Formula & Symmetry & Method & DOS within ~0.4 eV of EF [states/eV per atom] \\
\hline
ordered W0.5Mo0.5Rh & P4/mmm, #123 & r2SCAN & 0.552 \\